With HSE06, we obtain for an aluminum atom occupying a gallium lattice site paired with a calcium atom occupying a gallium lattice site in wurtzite GaN (charge 0, spin 1/2, about C1 symmetry, nucleus: Ga with 4 N at 1.93 to 1.96 Å, 1.96 Å from the atom with the most spin) (remark: the isotropic part lacks core polarization) a ⁶⁹Ga principal hyperfine coupling constant (smallest in magnitude) of -93.8 MHz, a middle principal value of A(⁶⁹Ga) by magnitude of -96.9 MHz and a ⁶⁹Ga A-tensor eigenvalue of largest magnitude of -98.8 MHz.